Calculated properties

At the r2SCAN level, SrHCl (P4/nmm, #129) shows an electron Fröhlich coupling constant of 2.50, a stabilisation energy of the electron polaron of 123 meV, an electron-polaron mass m_pol of 0.91 m_0, an α_h of 10.9 and an effective LO phonon energy ħω_LO of 48 meV.
According to r2SCAN, CaScAlSiO6 (C2) has an electron Fröhlich coupling constant of 6.90, an α_h of 9.98 and an effective LO phonon energy ħω_LO of 76 meV.